First-principles data

Crystal & Space group & Theory & Formation energy per atom [eV atom⁻¹] \\
\hline
Sn4SiC5 & R3m & r²SCAN+rVV10 & 1.23 \\